Simulation summary

Q: What does r2SCAN with HSE06 band edges give for a gallium-on-sulfur antisite (GaS) in Lu5GaS9 (P-1) (Wyckoff site 2i, x = 0.35, y = 0.68, z = 0.28)?
A: The emission width at 300 K (electron capture at charge +2) is 0.41 eV.

Task: estimate the r2SCAN with HSE06 band edges result for F vacancy in PtF4 (Fdd2) (site 16b at 0.12 0.09 0.78, in the growth that favours it most) (remark: further charges may be stable).
Answer: formation energy with Fermi level in mid gap 0.52 eV

Q: What does r2SCAN+rVV10 give for C5H4MnN2O5 (P21)?
A: The layer spacing in the crystal is 6.23 Å and the shortest contact between layers is 1.66 Å.

Q: What does DD-RSH-CAM give for an oxygen-site vacancy (VO) in YOF (P21/c) (remark: further charges may be stable)?
A: The transition level above valence band (+2/+1) is 4.70 eV, the transition level below conduction band (+2/+1) is 3.91 eV, the transition level above valence band (+1/0) is 5.78 eV, the transition level below conduction band (+1/0) is 2.83 eV, the transition level above valence band (0/-1) is 7.66 eV and the transition level below conduction band (0/-1) is 0.95 eV.

Q: What does r2SCAN+rVV10 give for ordered In0.75Al0.25Sb(210) (P-43m) (terminated by a half layer of Sb, with Sb and 2 In beneath and, on the other side, terminated by a half layer of Sb, with InAl beneath)?
A: The mean surface energy is 0.78 J/m² and the mean tensile surface stress averaged over directions is 1.0 N/m.

Q: What does r2SCAN+rVV10 give for Hg2CdSeS2(100) (Cmc21) (HgS-terminated, with CdSe beneath)?
A: The outer atoms move out from slab middle (S) is -0.01 Å and the outer atoms move out from slab middle (Hg) is -0.31 Å.

Q: What does r2SCAN+rVV10 with HSE06 band edges give for bromine at the selenium position (BrSe) in BaGa2Se4 (Cccm) (8l site at (0.24, 0.91, 0), under the defect's most favorable growth conditions)?
A: The formation energy with Fermi level at valence band top (charge +1) is -0.51 eV and the formation energy with Fermi level at valence band top (charge -1) is 4.36 eV.

Q: What does r2SCAN meta-GGA give for the (011) surface of Pr2Ni2Sn (Immm) (ending in half a plane of Sn over PrNi)?
A: The surface energy is 1.12 J/m2.

Q: What does r2SCAN+rVV10 give for beta-GeS2(001) (terminated by 3 S, with 2 S beneath, from the bulk band edges)?
A: The electron affinity is 3.99 eV.

Q: What does r2SCAN+rVV10 give for B2S3(102) (P21/c) (B2S3-terminated, with B2S3 beneath, from the bulk band edges)?
A: The electron affinity is 4.21 eV.

Task: estimate the r2SCAN with HSE06 band edges result for Pt on Na's site in Na2PtSe2 (Cmc21) (site 4a at 0 0.06 0, in the growth that favours it most).
Answer: formation energy with Fermi level at valence band top (charge +3) 1.25 eV, formation energy with Fermi level at valence band top (charge +2) 1.15 eV, formation energy with Fermi level at valence band top (charge +1) 0.70 eV, formation energy with Fermi level at valence band top (charge 0) 1.30 eV and formation energy with Fermi level at valence band top (charge -1) 2.53 eV

Q: What does r2SCAN+rVV10 give for the (100) surface of TaSe3 (P21/m) (ending in half a plane of Se over half a plane of Se and Ta)?
A: The surface energy is 0.32 J/m2.